When orthorhombic Ag$_{5}$AuZn$_{6}$ (No. 65) is calculated with r2SCAN, the number of electrons in occupied 4d states per Ag atom is 9.9, the normalized first moment of the occupied Ag 4d projected density of states about E$_{F}$ is -5.43 eV, the number of electrons in occupied 5d states per Au atom is 9.8, the normalized first moment of the occupied Au 5d projected density of states about E$_{F}$ is -5.19 eV, the number of electrons in occupied 3d states per Zn atom is 10 and the normalized first moment of the occupied Zn 3d projected density of states about E$_{F}$ is -7.88 eV.
We ran r2SCAN on cubic K$_{2}$NaInH$_{6}$ (No. 225) and found that its number of electrons in occupied 1s states per H atom is 1.4 and its normalized first moment of the occupied H 1s projected density of states about the VBM is -2.19 eV.
When triclinic C$_{21}$H$_{14}$O$_{2}$Se (No. 1) is calculated with r2SCAN+rVV10, the number of electrons in occupied 4p states per Se atom is 3.8 and the normalized first moment of the occupied Se 4p projected density of states about the VBM is -2.50 eV.
When tetragonal Ti$_{2}$NiPt$_{2}$CuZn$_{2}$ (No. 115) is calculated with r2SCAN, the number of electrons in occupied 3d states per Cu atom is 9.7, the normalized first moment of the occupied Cu 3d projected density of states about E$_{F}$ is -3.32 eV, the number of electrons in occupied 3d states per Zn atom is 10 and the normalized first moment of the occupied Zn 3d projected density of states about E$_{F}$ is -7.45 eV.
When orthorhombic Y$_{6}$Pt$_{2}$Sn (No. 71) is calculated with r2SCAN, the number of electrons in occupied 5p states per Sn atom is 3.2 and the normalized first moment of the occupied Sn 5p projected density of states about E$_{F}$ is -2.45 eV.
When orthorhombic Yb$_{4}$Ge$_{3}$O$_{9}$F$_{6}$ (No. 63) is calculated with r2SCAN, the number of electrons in occupied 5d states per Yb atom is 1.0, the normalized first moment of the occupied Yb 5d projected density of states about the VBM is -3.46 eV, the number of electrons in occupied 4f states per Yb atom is 13, the normalized first moment of the occupied Yb 4f projected density of states about the VBM is -1.28 eV, the number of electrons in occupied 4s states per Ge atom is 0.5 and the normalized first moment of the occupied Ge 4s projected density of states about the VBM is -7.07 eV.
We ran r2SCAN on trigonal La$_{14}$Co$_{3}$Au$_{6}$ (No. 156) and found that its number of electrons in occupied 5d states per Au atom is 9.5 and its normalized first moment of the occupied Au 5d projected density of states about E$_{F}$ is -5.11 eV.
When monoclinic CoIr (No. 10) is calculated with r2SCAN, the number of electrons in occupied 3d states per Co atom is 7.6, the normalized first moment of the occupied Co 3d projected density of states about E$_{F}$ is -2.89 eV, the number of electrons in occupied 5d states per Ir atom is 8.0 and the normalized first moment of the occupied Ir 5d projected density of states about E$_{F}$ is -3.65 eV.
We ran r2SCAN on hexagonal TmRe$_{2}$ (No. 194) and found that its number of electrons in occupied 5d states per Tm atom is 2.2, its normalized first moment of the occupied Tm 5d projected density of states about E$_{F}$ is -2.39 eV, its number of electrons in occupied 5d states per Re atom is 5.9 and its normalized first moment of the occupied Re 5d projected density of states about E$_{F}$ is -2.84 eV.
When orthorhombic LuPtSi (No. 62) is calculated with r2SCAN, the number of electrons in occupied 5d states per Lu atom is 2.2, the normalized first moment of the occupied Lu 5d projected density of states about E$_{F}$ is -3.33 eV, the number of electrons in occupied 4f states per Lu atom is 14, the normalized first moment of the occupied Lu 4f projected density of states about E$_{F}$ is -4.86 eV, the number of electrons in occupied 5d states per Pt atom is 8.9 and the normalized first moment of the occupied Pt 5d projected density of states about E$_{F}$ is -4.23 eV.
When cubic VWMn$_{4}$ (No. 216) is calculated with r2SCAN, the number of electrons in occupied 3d states per V atom is 3.9, the normalized first moment of the occupied V 3d projected density of states about E$_{F}$ is -1.66 eV, the number of electrons in occupied 5d states per W atom is 5.1, the normalized first moment of the occupied W 5d projected density of states about E$_{F}$ is -2.50 eV, the number of electrons in occupied 3d states per Mn atom is 5.8 and the normalized first moment of the occupied Mn 3d projected density of states about E$_{F}$ is -2.64 eV.
When orthorhombic Sc$_{3}$RhGaAl$_{2}$Sn$_{2}$ (No. 38) is calculated with r2SCAN, the number of electrons in occupied 3d states per Sc atom is 1.9, the normalized first moment of the occupied Sc 3d projected density of states about E$_{F}$ is -2.15 eV, the number of electrons in occupied 4d states per Rh atom is 8.4, the normalized first moment of the occupied Rh 4d projected density of states about E$_{F}$ is -3.18 eV, the number of electrons in occupied 4s states per Ga atom is 1.1 and the normalized first moment of the occupied Ga 4s projected density of states about E$_{F}$ is -7.26 eV.